SiOCH, modeled as methylated amorphous SiO2 with 2.8 Si-CH3 and 1.4 OH per nm², reaction O-H* + RuCp2 → O-Ru(C5H5)* + CpH (RuCp2 = bis(cyclopentadienyl)ruthenium), 1.45 nm² slab cell, gas phase at 10 Pa by transition-state theory on r²SCAN+rVV10 (remark: not checked against measurements; one patch of a glass that a learned potential made; the slab may have a lower form) => kB T² d ln k_des/dT for the gaseous product at 250 °C 1.51 eV, lg(A/s⁻¹), desorption of the gaseous product, T = 250 °C 18.6, common logarithm of k_des in s⁻¹ for the volatile product at 250 °C 4.1
hydroxylated (-111) surface of monoclinic ZrO2, with 4.5 bridging OH groups per nm², reaction C4H9S* + H2 → BuSH + H* at a full inhibitor layer of butanethiol (bound by BuSH + OH* → C4H9S* + H2O; 3.0 per nm²), 1.33 nm² slab cell, gas phase at 10 Pa by transition-state theory on optB88-vdW//r²SCAN+rVV10 (remark: r2SCAN+rVV10 missed its lab check on layers' densities and losses; the reference surface relaxed to a lower form; the surface rearranged as it relaxed) => kB T² d ln k_des/dT for the gaseous product at 250 °C 1.20 eV, common logarithm of k_des in s⁻¹ for the volatile product at 250 °C 6.1
amorphous HfO2 with 6.7×10¹⁴ OH/cm², reaction O-H* + SiH4 → O-SiH3* + H2, 1.19 nm² slab cell, gas phase at 10 Pa by transition-state theory on ωB97M-V//r²SCAN+rVV10 (remark: not checked against measurements; one patch of a glass that a learned potential made) => kB T² d ln k_des/dT for the gaseous product at 250 °C 0.03 eV, common logarithm of k_des in s⁻¹ for the volatile product at 250 °C 12.4
amorphous Si3N4, surface groups: 4.3 NH2/nm² + 4.3 NH/nm², reaction C5H9O2* + H2 → tBuCOOH + H* at a full inhibitor layer of pivalic acid (bound by tBuCOOH + NH2* → C5H9O2* + NH3; 3.4 per nm²), 1.16 nm² slab cell, gas phase at 10 Pa by transition-state theory on r²SCAN+rVV10 (remark: this method missed its lab check on layers' densities and losses; its edge-sharing tetrahedra may be unusually reactive; one patch of a glass that a learned potential made; the slab has a lower form) => kB T² d ln k_des/dT for the gaseous product at 250 °C 0.89 eV, lg(A/s⁻¹), desorption of the gaseous product, T = 250 °C 17.2, common logarithm of k_des in s⁻¹ for the volatile product at 250 °C 8.7
amorphous TiO2 with 4.1×10¹⁴ OH/cm², reaction O-H* + Hf(NMe2)4 → O-Hf(NMe2)3* + HNMe2 (Hf(NMe2)4 = tetrakis(dimethylamido)hafnium), 1.46 nm² slab cell, gas phase at 10 Pa by transition-state theory on rev-vdW-DF2//r²SCAN+rVV10 (remark: not checked against measurements; one patch of a glass that a learned potential made) => kB T² d ln k_des/dT for the gaseous product at 250 °C 1.11 eV, common logarithm of k_des in s⁻¹ for the volatile product at 250 °C 7.3
amorphous Al2O3 with 7.2×10¹⁴ OH/cm², reaction Ru(chd)(CO)3 → Ru(chd)(CO)2* + CO (Ru(chd)(CO)3 = tricarbonyl(1,3-cyclohexadiene)ruthenium), 1.11 nm² slab cell, gas phase at 10 Pa by transition-state theory on ωB97M-V//r²SCAN+rVV10 (remark: not checked against measurements; one patch of a glass that a learned potential made; other bonds change too; the slab has a lower form) => kB T² d ln k_des/dT for the gaseous product at 250 °C 0.17 eV, common logarithm of k_des in s⁻¹ for the volatile product at 250 °C 12.6
pristine Pt(111), reaction [C6H7N]* + Ru(tmm)(CO)3 → [C6H7N]Ru(tmm)(CO)2* + CO (Ru(tmm)(CO)3 = tricarbonyl(trimethylenemethane)ruthenium) at a full inhibitor layer of aniline (bound by aniline → aniline*; 1.8 per nm²), 1.67 nm² slab cell, gas phase at 10 Pa by transition-state theory on optB88-vdW//r²SCAN+rVV10 (remark: not checked against measurements; the separated products may be too high; with estimated vibrations) => kB T² d ln k_des/dT for the gaseous product at 250 °C 1.88 eV, common logarithm of k_des in s⁻¹ for the volatile product at 250 °C -4.2
O-covered TiN(111) (1 ML O in the sites the next N layer would occupy), 1/3 of the O carrying H, reaction O-H* + WF6 → O-WF5* + HF, 0.93 nm² slab cell, gas phase at 10 Pa by transition-state theory on optB88-vdW//r²SCAN+rVV10 (remark: not checked against measurements) => kB T² d ln k_des/dT for the gaseous product at 250 °C 0.20 eV, common logarithm of k_des in s⁻¹ for the volatile product at 250 °C 12.4
OH-terminated 4H-SiC(0001) (one OH per surface Si atom), reaction O-H* + HfCl4 → O-HfCl3* + HCl, 0.98 nm² slab cell, gas phase at 10 Pa by transition-state theory on optB88-vdW//r²SCAN+rVV10 (remark: not checked against measurements; on the hexagonally stacked one of this polytype's two terraces; with estimated vibrations) => kB T² d ln k_des/dT for the gaseous product at 250 °C 0.34 eV, common logarithm of k_des in s⁻¹ for the volatile product at 250 °C 11.4
wz-CoO(0001) with 5.7 bridging OH nm⁻², as a model of the native oxide on cobalt, reaction Ru(tmm)(CO)3 → C7H5O3Ru* + H* (by C-H scission, and then H2O leaves to the gas; Ru(tmm)(CO)3 = tricarbonyl(trimethylenemethane)ruthenium) at a full inhibitor layer of acetylacetone (enol) (bound by Hacac + OH* → C5H7O2* + H2O; 2.8 per nm²), less one molecule per cell,, 1.40 nm² slab cell, gas phase at 10 Pa by transition-state theory on optB88-vdW//r²SCAN+rVV10 (remark: not checked against measurements; other bonds change too; this method nearly closes the oxide's gap; with estimated vibrations) => kB T² d ln k_des/dT for the gaseous product at 250 °C 0.70 eV, common logarithm of k_des in s⁻¹ for the volatile product at 250 °C 10.0
amorphous Ta2O5 with 4.7 OH per nm², reaction O-H* + Hf(NMe2)4 → O-Hf(NMe2)3* + HNMe2 (Hf(NMe2)4 = tetrakis(dimethylamido)hafnium) at a full inhibitor layer of butanethiol (bound by BuSH + OH* → C4H9S* + H2O; 3.1 per nm²), less one molecule per cell,, 1.27 nm² cell, gas at 10 Pa by transition-state theory on r²SCAN+rVV10 (remark: not checked against measurements; an upper limit; one patch of a glass that a learned potential made; other bonds change too; the slab has a lower form; with estimated vibrations) => kB T² d ln k_des/dT for the gaseous product at 250 °C 1.59 eV, lg(A/s⁻¹), desorption of the gaseous product, T = 250 °C 18.3, common logarithm of k_des in s⁻¹ for the volatile product at 250 °C 2.9
model native oxide of Cu: Cu2O(100), bridging OH coverage 5.6 per nm², reaction O-H* + MoF6 → O-MoF5* + HF, 1.43 nm² slab cell, gas phase at 10 Pa by transition-state theory on r²SCAN+rVV10 (remark: not checked against measurements; a structure isn't fully relaxed) => kB T² d ln k_des/dT for the gaseous product at 250 °C 0.67 eV, lg(A/s⁻¹), desorption of the gaseous product, T = 250 °C 15.0, common logarithm of k_des in s⁻¹ for the volatile product at 250 °C 8.5